* gas-phase dissociative electron attachment e⁻ + GeCl3(acac) → GeCl2(acac) + Cl⁻, acac: acetylacetonato: ωB97M-V//ωB97X-D3(BJ) (remark: not checked against measurements) thermodynamic threshold (T = 0 K) -0.15 eV
* HfO<sub>2</sub> (Pca2₁) doped with Ce at 12.5% of the cation sublattice, no applied stress, Hf<sub>28</sub>Ce<sub>4</sub>O<sub>64</sub> quasirandom supercell (one configuration), homogeneous reversal via polar-spacer layer interchange: r2SCAN+rVV10 (remark: not checked against measurements; another path to the same state is lower) barrier height for polarization switching 81.2 meV per formula unit
* unsupported 8-cation-layer (101) slab cleaved from ferroelectric o-ZrO<sub>2</sub> (Pca21), polar axis along c, 2 H<sub>2</sub>O adsorbed on each surface per 37 Å² cell: r2SCAN+rVV10 (remark: not checked against measurements; includes the effect of the field from its faces' net charge; it may have no barrier to the lower form; only metastable) surface excess stress per side of the slab, parallel to the 5.06 Å cell axis (negative if compressive) -2.38 N/m, surface excess stress per side of the slab, at right angles to the 5.06 Å cell axis (negative if compressive) 1.36 N/m, magnitude of the shear component of the excess stress per face along the 5.06 Å axis 0.35 N/m
* methylated amorphous SiO<sub>2</sub> with 2.8 Si-CH<sub>3</sub>/nm² and 1.4 OH/nm² (model of SiOCH), reaction O-H* + Si(nBu)(OH)3 → O-Si(nBu)(OH)2* + H2O (Si(nBu)(OH)3 = butyltrihydroxysilane), at a gas pressure of 10 Pa, in a 1.45 nm² simulation cell: transition-state theory on ωB97M-V//r2SCAN+rVV10 (remark: r2SCAN+rVV10 missed its lab check on sticking probabilities; one patch of a glass that a learned potential made; the slab may have a lower form; with estimated vibrations) Arrhenius activation energy of the surface reaction starting from the adsorbed state at 250 °C 1.38 eV, log10 of the rate constant from the adsorbed state in s⁻¹ at 250 °C -0.8, log10(k<sub>rev</sub>/s⁻¹) at 250 °C 2.5, log10 of the reactive sticking coefficient at 250 °C -10.4
* surface reaction CH<sub>2</sub>OH(a) → CH<sub>2</sub>(a) + OH(a) over Al-terminated TiAl(110) (γ phase): r2SCAN+rVV10//rev-vdW-DF2 (remark: not checked against measurements; the slab's lower magnetic state isn't used) ΔE<sub>rxn</sub> (species adsorbed separately) -1.96 eV
* CuAl2 in I4/mcm, interstitial H: r2SCAN (remark: not checked against measurements) ΔE<sub>f</sub> relative to the most stable H site (Cu-rich limit set by E<sub>f</sub> = 0 for a native defect) 0.00 eV, ΔE<sub>f</sub> relative to the most stable H site (Al-rich limit set by E<sub>f</sub> = 0 for a native defect) 0.00 eV, formation energy above that of the most favorable H site, for chemical potentials at the middle of their allowed range 0.00 eV
* vapor-phase ligand metathesis of TaBr<sub>5</sub> with SiCl<sub>4</sub> giving TaBr<sub>4</sub>Cl and SiBrCl<sub>3</sub>: r2SCAN-D4//ωB97X-D3(BJ) (remark: not checked against measurements) singlet TS enthalpy relative to isolated reactants (T = 298 K) 95.5 kJ/mol
* O vacancy plus added NH near the interface between amorphous HfO<sub>2</sub> and the amorphous InGaZn<sub>4</sub>O<sub>7</sub> beneath it, distance from interface 1 into the amorphous HfO<sub>2</sub>: 0.2 Å: r2SCAN (remark: one site in one model; one charge is only metastable; the glass itself may hold the carrier; the passivant doesn't stay bonded at the defect; the same calculation in HSE06 missed its lab check) (+1/0) charge transition level above the a-InGaZn<sub>4</sub>O<sub>7</sub> VBM -0.17 eV
* bare β-Si3N4(0001), Al atom (bonded to 2 C and Cl, and to N of the surface) of intact adsorbed AlMe2Cl, coverage 0.67 per nm²: PBEsol ΔSCF on r2SCAN+rVV10 geometries (remark: its lab check passed, but had no case like this; the surface is metastable, as it has a lower form; its calibration, in a metal, may not carry over; at best metastable, as a reacted form is lower) Al 2p3/2 core-level binding energy (CLBE, from the surface's pre-adsorption vacuum level, aligned to one measured peak) 80.84 eV
* α-Al<sub>2</sub>O<sub>3</sub>(0001) (hydroxylated, bridging OH: 15.3 nm⁻²), band of the umbrella of SiH3 bonded to O (one mode per cell) at the reacting site after the step O-H* + SiH3(NSi2H6) → O-SiH3* + disilazane, lateral cell size 1.4 nm²: PBEsol (remark: not checked against measurements; the product may have lower forms; rough, from few k-points) IR intensity per cell summed over both in-plane directions 1.2 km/mol
* (10-10) surface of AlN with one NH<sub>2</sub> group bonded to each outermost aluminum and one hydrogen atom to each outermost nitrogen, band of the bend of NH bonded to three Al (the lower in wavenumber of 2 such; one mode per cell) at the reacting site before the step N-H* + MoO2Cl2 → N-MoO2Cl* + HCl, lateral cell size 0.9 nm²: PBEsol harmonic vibrational frequency 939 cm-1
* gaseous SnCl3, name: tin trichloride: PBE0-D3(BJ)//ωB97X-D3(BJ) (remark: not checked against measurements) VIE 9.60 eV, ionization energy (adiabatic) 8.70 eV, VEA 3.24 eV, EA_adiab 3.99 eV, first VDE of the corresponding monoanion 4.43 eV
* InCd<sub>3</sub> in Pm-3m, DFT-r2SCAN optimised crystal structure: HSE06 + Boltzmann transport with a constant mean free path (remark: not checked against measurements; the lattice has imaginary phonons at 295 K in one or more functionals) three-axis average of the transverse orbital MR at a field-mean free path product of 100 T nm 2.4 %, three-axis average of the transverse orbital MR at a field-mean free path product of 1000 T nm 52 %, orbital LMR at B × MFP = 100 T nm (mean of three axes) 2.0 %, orbital LMR at B × MFP = 1000 T nm (mean of three axes) 36 %
* HCl-covered Si(110):H (one H atop each top-layer Si atom, 0.8 adsorbed HCl per nm²), removal of one surface atom as SiCl(g), lateral cell area of 1.25 nm²: rev-vdW-DF2//r2SCAN+rVV10 (remark: not checked against measurements; a rebuilt layer, which a real surface needn't reach; an upper bound) E<sub>removal</sub> (easiest site found, any ligands from the surface) 5.25 eV
* elementary step SiHOH* + * → OH* + SiH* on Si-terminated Mo<sub>5</sub>Si<sub>3</sub>(110): harmonic transition-state theory on optB88-vdW//rev-vdW-DF2 (remark: the same calculation in rev-vdW-DF2 missed its lab check on barriers) log10 of the forward rate coefficient in s⁻¹ at 200 °C 2.6, log10 of the forward rate coefficient in s⁻¹ at 300 °C 4.3, log10 of the forward rate coefficient in s⁻¹ at 400 °C 5.4, log10(k<sub>rev</sub>/s⁻¹) at 300 °C, per site at unit coverages 5.8
* AlMe3 adsorbed on GaN(0001), with NH2 on three in four of the top Ga atoms and NH3 on the rest, 0.95 intact molecules per nm²: HSE06-D3//r2SCAN+rVV10 (remark: not checked against measurements; the slab has an unscreened polarization field; counts from the monomer, though the vapour can be largely dimers) E<sub>ad</sub> (negative values indicate attraction to the surface) -1.17 eV
* gas-phase reaction Cu(acac)(PH3) → Cu(acac) + PH3, acac: acetylacetonato: PBE0-D3(BJ) reactant Cu-P distance to the leaving group 2.109 Å, total bond order to the leaving ligand (Wiberg-Mayer analysis) 0.53, relaxed force constant of the breaking bond 170 N/m, net charge on the dissociating ligand in the undissociated reactant from Bader analysis 0.15 e, electronic bond dissociation energy without fragment relaxation 165 kJ/mol
* free pair of neutral aluminum and germanium atoms, lowest-energy electronic solution found, vs. two non-interacting atoms: scalar-relativistic ωB97M-V (remark: not checked against measurements) interaction energy at a separation of 1.8 Å 1.199 eV, interaction energy at a separation of 2 Å -0.930 eV, interaction energy at a separation of 2.2 Å -1.963 eV
* clean NiSi(010) (Pnma setting, b the shortest axis), tricarbonyl(trimethylenemethane)ruthenium adsorbed on a full inhibitor layer of aniline (bound by aniline → C6H6N* + H*; 2.7 per nm²), less one molecule per cell,, lateral cell area: 1.13 nm²: r2SCAN+rVV10 (remark: the slab has a lower form) closest H···Ni contact, H of the molecule to Ni of the surface 2.71 Å, z-position of the precursor Ru relative to the top heavy atom of the undisturbed layer 0.3 Å, total Bader charge of the adsorbed molecule -0.07 e
* gas-phase abstraction pathway from SiBr<sub>4</sub> + H to SiBr<sub>3</sub> + HBr: PW6B95-D3(BJ)//ωB97X-D3(BJ) (remark: the same calculation in ωB97M-V missed its lab check on activation energies) ΔH‡(298 K) relative to separated reactants on the doublet surface 31.0 kJ/mol
* h-BN, Ge<sub>B</sub>: G0W0 from r2SCAN + r2SCAN+rVV10 relaxation energies (remark: the host's gap may be too narrow; not converged with the cell's size; not checked against measurements) charge-state transition level (+/0) referenced to the VBM 3.21 eV, charge-state transition level (0/-) referenced to the VBM 3.50 eV
* amorphous Ga-Zn-O with Ga:Zn = 1:2, O atom (bonded to 2 Ga and 2 Zn; to 2 Ga and 1 Zn without the defect; 2.92 Å from the defect) at an O vacancy (charge +2; the missing O was bonded to 1 Ga and 2 Zn; nearest metals Zn at 2.1 Å, Ga at 2.5 Å, Zn at 2.5 Å, Ga at 2.6 Å and Ga at 3.7 Å): HSE06 on r2SCAN geometries (remark: such values missed their lab check; a learned potential made the glass) electric quadrupole coupling constant C_Q of the O-17 nucleus -3.98 MHz
* Ru at the coincidence interface of Cu(111) with N-terminated TiN(111), substituting for Cu 0.4 Å from the interface plane, one solute atom per 0.66 nm², matched at 4:3 surface cells, rotated by 30°, TiN strained by -2.4% and -2.4%: r2SCAN (remark: not checked against measurements; an idealized interface, with no sites tried inside the TiN; the two sides sheared, so it depends on the coverage) solute segregation energy, referenced to a substitutional site in bulk Cu (negative values favour segregation) -0.08 eV
* W(110) (bare) versus β-phase Si<sub>3</sub>N<sub>4</sub>(0001) terminated by OH at 6.0 per nm² and NH at 6.0 per nm², initial uptake of tetrakis(dimethylamido)hafnium after the inhibitor bis(dimethylamino)dimethylsilane (100 Pa; a full layer wherever it stays), precursor partial pressure 10 Pa: transition-state theory on optB88-vdW//r2SCAN+rVV10 (no better than guessing on published processes) (remark: r2SCAN+rVV10 missed its lab check on sticking probabilities; first steps on ideal surfaces, not a film's selectivity; the slab has a lower form; this approach missed its lab check on selectivity; uptake on W(110) may be too high; uptake on hydroxylated Si3N4 is rough) log₁₀ of the uptake selectivity ratio, W(110) over hydroxylated Si<sub>3</sub>N<sub>4</sub>, at 150 °C 6.5, log₁₀ of the uptake selectivity ratio, W(110) over hydroxylated Si<sub>3</sub>N<sub>4</sub>, at 250 °C 4.5, log₁₀ of the uptake selectivity ratio, W(110) over hydroxylated Si<sub>3</sub>N<sub>4</sub>, at 350 °C 3.2